Calculated properties

tetragonal Mo5Si3 (pentamolybdenum trisilicide) (space group #140), molybdenum vacancy, Wyckoff position 4b (Mo)
functional: LAK + defect scattering theory
remark: not checked against measurements
direction-averaged residual resistivity per atomic percent in the dilute limit: 46.1 μΩ cm per at.%

4H-carborundum (space group #186), vanadium substitutional on silicon, 1×10²⁰ defects per cm³ on Si k sites of the 4H polytype, -1 charge state, 2 unpaired electrons each, excluding scattering by free carriers, orientationally averaged
functional: r2SCAN + T-matrix and Boltzmann transport
remark: this method missed its lab check on dopants that give free carriers; the defect's scattering is probably a little low; leaves out scattering by the defect's spin or reorientation
lattice thermal conductivity (LTC) at T = 200 K: 393 W/(m K)
lattice thermal conductivity (LTC) at T = 400 K: 156 W/(m K)
lattice thermal conductivity (LTC) at T = 600 K: 103 W/(m K)

β-trisilicon tetranitride, interstitial nitrogen, charge -2, spin 1/2, about C1 symmetry, nucleus: N with 3 Si at 1.69 to 1.74 Å, 4.23 Å from the atom with the most spin
functional: PBEsol on HSE06 geometries
remark: this charge is never the stable one
¹⁴N isotropic hyperfine coupling constant: 3.31 MHz
axial part b of the ¹⁴N hyperfine interaction (A∥ = a_iso + 2b): 1.25 MHz
quadrupolar coupling constant C_Q for nitrogen-14: -2.11 MHz
atomic spin population (Voronoi partitioning): 0.024 electrons

asymmetric Σ3 (77-5)/(-1 -1 11) tilt boundary about [1-10] in rock-salt-structured MgO
functional: r²SCAN
remark: a lower structure may exist
distance from the center of the largest interstitial hole to the nearest nucleus: 2.13 Å

the aqueous cleavage of the Si-O bond of SiF3-OSi(OH)3 (a cluster model of SiO2) by HF with H3PO4, 3 further explicit waters, etchant at 1 mol/L, its parts already together, associative path
functional: ωB97M-V/SMD//B3LYP-D4
remark: this method missed its lab check
reactant complex (RC) electronic energy relative to infinitely separated reactants: -41.0 kJ mol⁻¹
relative electronic energy of TS1 (Si–F formation and H transfer, separated reactants set to zero): -40.0 kJ mol⁻¹
ΔE_elec of the first intermediate (adduct) vs. separated reactants: -80.2 kJ mol⁻¹
electronic energy change from the separated reactants to the second transition state, in which a new Si–O bond is formed: -55.4 kJ mol⁻¹
electronic energy of the second intermediate (adduct) relative to the isolated reactants: -77.5 kJ mol⁻¹
third-step (H transfer) transition-state electronic energy relative to the reactants at infinite separation: -73.6 kJ mol⁻¹

tetragonal InBi (indium monobismuthide) (space group #129), r2SCAN-relaxed structure
functional: HSE06
remark: without dispersion, so weakly bound layers or chains may lie too far apart
a-axis ρ₀λ figure of merit in the constant-mean-free-path approximation: 31.7 ×10⁻¹⁶ Ω m²
product of bulk resistivity and electron mean free path for current along c, with constant mean free path: 44.5 ×10⁻¹⁶ Ω m²
resistivity-mean free path product ρλ in the constant-λ approximation (from the orientationally averaged conductivity): 35.1 ×10⁻¹⁶ Ω m²

SiO2(101) (α-cristobalite, single SiOH: 4.9 nm⁻²), F atom (in F4H2NW; bonded to W; accepting 2 H bonds from O; one of 4 alike) of the adsorbed product of the step O-WF5* + NH3 → O-WF4(NH2)* + HF (earlier: WF6 binds at O-H and loses F as HF), adsorbate coverage of 0.61 per nm²
functional: HSE06 ΔSCF on r2SCAN+rVV10 geometries
remark: its lab check passed, but had no case like this; the product may have lower forms
F 1s core-electron binding energy (CEBE) from the adsorbate-free substrate's vacuum level on a scale anchored to one measured line: 691.34 eV

wz-GaN:Mg,Nb with 4.17% Mg and 2.08% Nb as percentages of all cation sites, stress-free, single Ga45Mg2NbN48 special quasirandom structure, collective polarization reversal through the hexagonal-BN-like intermediate
functional: r2SCAN+rVV10
mean anion travel with respect to the cation sublattice: 1.270 Å
effective charge per anion over the polarization reversal path: -2.97 e

GaAs (gallium monoarsenide), gold substitutional on gallium, charge -2, defect conc. 1E20 cm-3, w/o free-carrier scattering
functional: PBEsol (partly with r2SCAN force constants) + T-matrix and Boltzmann transport
remark: the same calculation in r2SCAN missed its lab check on dopants that give free carriers; from a small supercell, whose images affect the defect strongly
lattice thermal conductivity at 300 K with defect scattering from the mass difference only: 22.1 W/(m K)

five-coordinate site of α-AlF3(01-12), reaction Al(CH3)* + F* + CH4(g) → Al(CH3)2* + HF(g) at a top Al atom (originally bonded to 5 F), 1.92 nm^2 surface supercell
functional: RPBE//r2SCAN+rVV10
remark: not checked against measurements; a state may be metastable
ΔE_uptake of the ligand: 2.93 eV

a free-standing (001) film of 6 cation layers cut from monoclinic (P21/c) HfO2, with 2 HF taken up on each face per 26 Å² cell
functional: one-shot HSE06 on r2SCAN+rVV10 orbitals and geometries
remark: not checked against measurements
surface energy per unit area (mean of both faces, relative to the crystal and free HF at 0 K): -0.68 J m-2
energy measured from the monoclinic (P21/c) bulk and a reservoir of free HF at 0 K: -185.9 meV per cation
average adsorption energy E_ads per HF molecule, referenced to the clean slab (negative if favourable): -1.888 eV

InGaZnO4 (amorphous, quench rate = 3 K/ps), O atom (bonded to 2 In and 2 Zn at 1.98 to 2.16 Å), defect-free, melt-quenched sample 8
functional: r²SCAN
remark: such values missed their lab check; a learned potential made the glass
¹⁷O NMR quadrupolar coupling parameter C_Q: -2.55 MHz
EFG tensor asymmetry: 0.37

(010) surface of fluorinated β-Ga2O3, 11.6 F atoms/nm², ligand transfer F* + SiCl4 → Cl* + SiFCl3, which hands Cl to a top Ga atom (originally bonded to 3 F and 2 O; already with 1 Cl in place of as many F), 1.37 nm^2 surface supercell
functional: r2SCAN+rVV10
remark: this method missed its lab check on barriers; a lower path may exist; the surface is metastable, as it has a lower form
intrinsic activation energy (relative to the adsorbed reactant): 1.39 eV
transition state energy with respect to the separated reactants: 0.70 eV
energy barrier of the back reaction from the adsorbed products: 1.89 eV
overall barrier including desorption (largest rise from any state to a later one): 1.39 eV

dissociative electron ionisation of an isolated AuCl(C2H4) molecule into AuCl⁺, neutral C2H4 and 2 outgoing electrons
functional: r2SCAN-D4//ωB97X-D3(BJ)
remark: not checked against measurements
thermodynamic threshold (T = 0 K): 12.62 eV

interstitial H near the interface of SiO2 on Si(001) under 1.5% biaxial compression, host a-SiO2, depth from interface 1: 5.7 Å, bonded neighbors: 1 O at q = +1, 1 Si at q = -1
functional: HSE06
remark: one site in one model; this method missed its lab check
(+1/-1) charge transition level above the Si VBM: 0.91 eV
separation of the Si conduction-band bottom from the +1/-1 charge-state transition level, E_CBM − ε: 0.03 eV
ε(+1/-1) − E_VBM, a-SiO2: 4.77 eV
conduction band minimum of amorphous SiO2 minus the (+1/-1) charge transition level: 2.70 eV

gaseous InCl(OiPr), name: chloro(isopropoxo)indium
functional: binary-encounter-Bethe (BEB) theory on Hartree-Fock orbitals with an ωB97M-V threshold
remark: not checked against measurements
total electron-impact ionization cross section at 10 eV: 0.173 Å²
total electron-impact ionization cross section at 12 eV: 0.454 Å²
total electron-impact ionization cross section at 15 eV: 1.96 Å²
total electron-impact ionization cross section at 20 eV: 5.42 Å²
total electron-impact ionization cross section at 30 eV: 10.4 Å²
total electron-impact ionization cross section at 50 eV: 14.9 Å²

one Mg atom on free-standing graphene with a six-atom hole (one ring) whose 6 rim atoms each carry one H, where it lands, in a periodic sheet of 72 atoms
functional: r2SCAN+rVV10
adatom-side work function: 4.16 eV

the reaction CO* → C* + O* on Ir(211) precovered with 3.7 O per nm², 1.09 nm² cell
functional: rev-vdW-DF2
remark: this method missed its lab check on clean surfaces' barriers
activation energy (E_a) relative to the adsorbed reactant state: 2.64 eV
reverse activation barrier from the separately adsorbed products: 0.72 eV
transition-state energy referenced to the vapor-phase reactant: 0.59 eV
coverage-induced shift of the transition-state energy from its clean-surface value, both relative to the gas phase: 0.97 eV

Sn_N in free-standing monolayer h-BN
functional: dielectric-dependent range-separated hybrid r2SCAN
q at E_F = E_VBM + E_g/2: 0.00 e
q_max (stable charge states): 1 e
lowest stable charge state: -1 e

the reaction AlH2(N(CH3)3)* → AlH(N(CH3)3)* + H* on Mo(110)
functional: r2SCAN+rVV10//rev-vdW-DF2
remark: the same calculation in rev-vdW-DF2 missed its lab check; no saddle, as the path falls straight to the products; further bonds break past the saddle; the top lies below the separated reactants or products
barrier along the proposed path, relative to the adsorbed reactant: -0.01 eV

bare Ru(0001) slab, reaction Ru(tmm)(CO)3 → C7H5O3Ru* + H* (by C-H scission; Ru(tmm)(CO)3 = tricarbonyl(trimethylenemethane)ruthenium) at a full inhibitor layer of benzenethiol (bound by PhSH → C6H5* + S* + ½ H2; 1.9 per nm²), at a gas pressure of 10 Pa, in a 1.57 nm² simulation cell
functional: transition-state theory on optB88-vdW//r2SCAN+rVV10
remark: not checked against measurements; assumes that the H is carried off; the inhibitors move aside, over an unknown barrier; with estimated vibrations
log10 of the net rate per site in s⁻¹ at 150 °C, ignoring competing reactions: -12.8
log10 of the net rate per site in s⁻¹ at 250 °C, ignoring competing reactions: -10.6
log10 of the net rate per site in s⁻¹ at 350 °C, ignoring competing reactions: -9.1

cubic Si (elemental silicon) (space group #227), twin lamella three spacings thick on (111), both interfaces combined
functional: PBEsol on r2SCAN geometries
remark: not checked against measurements
fault energy per unit area: 15.2 mJ/m²

amorphous In-Ga-Zn oxide (In:Ga:Zn = 1:3:2), H atom (neighbours Ga at 1.72 Å (which has 3 O), Zn at 1.77 Å (3 O); nearest O at 2.84 and 2.98 Å) at an O vacancy holding one H (charge +1; as H on metal; the missing O was bonded to 2 Ga and 1 Zn; nearest metals Ga at 1.9 Å, Zn at 1.9 Å, Ga at 2.4 Å, Ga at 3.7 Å and Zn at 3.9 Å)
functional: HSE06 on r2SCAN geometries
remark: such values missed their lab check, which had only other elements; a learned potential made the glass
C_Q(²H): 0.064 MHz
EFG tensor asymmetry: 0.33

wurtzite GaN with Lu on 8.33% of the cation sites, stress-free, one quasi-random Ga44Lu4N48 cell
functional: r2SCAN+rVV10
mean Z* of Ga normal to the c axis: 2.65 e
mean c-axis Born effective charge of Ga: 2.78 e
mean Z* of Lu normal to the c axis: 2.81 e
mean c-axis Born effective charge of Lu: 3.15 e
mean Z* of N normal to the c axis: -2.67 e
mean c-axis Born effective charge of N: -2.81 e